Computed values

* K2MgSiO4 (F-43m): MACE-MPA-0 (machine-learned potential) (remark: without LO-TO splitting) highest optical phonon frequency at Γ 947 1/cm